Computed values

compound & space group & functional & remark & highest zone-center phonon [cm⁻¹] \\
\hline
VAlN & P4/nmm & PET-MAD-S 1.6 (machine-learned potential) & without LO-TO splitting & 576 \\